Simulation summary

Crystal; Symmetry; System; Method; Formation energy per atom [eV/atom]
YPt4Ge3; P4/mmm; -; DFT (PBEsol); -0.66
half-Heusler HfPtGe; F-43m; -; r2SCAN meta-GGA; -1.07
La3Pd3O11; Pn-3; -; r2SCAN meta-GGA; -1.97
WNi5Cu3; Pmmn; -; r2SCAN meta-GGA; -0.01
Hg2InGa2AlS8; C2; -; r2SCAN meta-GGA; -0.73
Ca2Ni3O8; R-3m; -; r2SCAN+U+rVV10; -1.55
HfPO3N; P4_1; -; r2SCAN meta-GGA; -2.45
Pt3AuSi; P4/nmm; -; r2SCAN meta-GGA; -0.47
Hf2ZrC2N; P4/nmm; -; DFT (PBEsol); -1.32
BaLaInTiO6; R3; -; r2SCAN meta-GGA; -3.08
Sr2Nb2O7; Cmcm; no spin; r2SCAN meta-GGA; -3.20
TlAl2N2; P3m1; -; r2SCAN meta-GGA; -1.07
Y3Al; Pm-3m; -; DFT (PBEsol); -0.21
Sc4Hf3O12; P-1; -; DFT (PBEsol); -3.59
NaTlCu12Al16Th2O48; Fm-3; -; r2SCAN meta-GGA; -2.25
Na2Ba3Sr3Ca2B6N12; R-3m; -; HSE06 hybrid DFT; -1.06
CoWN2; P6_3/mmc; -; r2SCAN meta-GGA; -0.35
PbNdMgTaO6; R3; -; r2SCAN meta-GGA; -2.90
Y7Pd3; P6_3mc; spin-restricted; r2SCAN meta-GGA; -0.54
Li2MgNb4O8; P2/m; -; r2SCAN meta-GGA; -2.67
Li2PbTeO6; P312; -; r2SCAN+rVV10; -1.51
tapiolite-(Mn) (manganese(II) tantalate); -; -; r2SCANh; -2.93
HfTiB4; P6/mmm; -; r2SCAN meta-GGA; -1.08
CsLi11TaSb3S16; P2_1; -; r2SCAN+rVV10; -1.07
Ti3H5O; P-3m1; -; r2SCAN meta-GGA; -0.97
CuZr2S4; Fd-3m; -; r2SCAN meta-GGA; -1.55
Sc15Ru8Pt8Si; F-43m; -; r2SCAN meta-GGA; -0.99
SrNd2Os3Si9; Cm; -; r2SCAN meta-GGA; -0.56
CuNbO3; P-1; -; r2SCAN+U; -2.25
BaNi7Co2O18; C2/m; -; r2SCAN+U+rVV10; -0.98
NbMoO4; I4_1md; -; r2SCAN meta-GGA; -2.43
Rb2LaCo4Ge4; I4/mmm; -; r2SCAN+rVV10; -0.24